Computed values

PBEsol run on AlGa3PAs3 (space group #156), (11-20)-oriented surface, 9.9 Å thick finished: valence band maximum below the vacuum level = 5.28 eV
r2SCAN run on copper indium disulfide, slab model of the (010) surface, thickness ≈ 8 Å, indices referred to the ordered cell, Te substituted for the outermost S finished: valence band maximum below the vacuum level = 5.33 eV
r2SCAN+D3(BJ) run on ZrOTe (space group P4/nmm), sheet, 1 layer finished: valence band maximum below the vacuum level = 5.47 eV
r2SCAN+D4 run on CaAg2Se2 (space group P-3m1), (11-20) surface, 8.6 Å film finished: valence band maximum below the vacuum level = 4.86 eV
HISS run on SrHN (space group Cmcm), (001) surface, 10.8 Å film finished: valence band maximum below the vacuum level = 3.59 eV
BEEF-vdW run on PtSrO3 (space group #63), (110)-oriented surface, 9.2 Å thick finished: valence band maximum below the vacuum level = 4.73 eV
TM run on Li2NaAsO4 (space group #31), (110)-oriented surface, 8.4 Å thick finished: valence band maximum below the vacuum level = 5.45 eV
HSE06 run on La2Pt2SbP (space group P3m1), (11-20) surface, 8.8 Å film (remark: doubtful: this k-mesh is coarse for a metal) finished: valence band maximum below the vacuum level = 3.94 eV
HISS run on dilithium hexafluorozirconate (space group #162), (10-11)-oriented surface, 12.6 Å thick finished: valence band maximum below the vacuum level = 12.35 eV
PBEsol+D3(BJ) run on AlGa2P2Sb (space group #8), (010)-oriented surface, 8.0 Å thick finished: valence band maximum below the vacuum level = 5.20 eV
HSE12 run on BaCrO4 (space group I41/amd), (110) surface, 11.1 Å film finished: valence band maximum below the vacuum level = 8.19 eV
EV93 run on Ta3O7F (space group #65), (010)-oriented surface, 10.7 Å thick finished: valence band maximum below the vacuum level = 5.09 eV